Calculations on rhombohedral La7Mg2N8 (R-3m, rhombohedral) with r²SCAN yield an average volume per atom of 17.7 Å³/atom. With r2SCAN+rVV10, we obtain for In4As3Te (I-42m) an average volume per atom of 31.0 Å³/atom. Calculations on tetragonal Rb2FeGeO4 (I-4, tetragonal) with r2SCAN+U yield an average volume per atom of 16.5 Å³/atom. Calculations on monoclinic Mg5Zn(NO3)(OH)7F4 (P2_1, monoclinic) with r2SCAN+rVV10 yield an average volume per atom of 9.5 Å³/atom.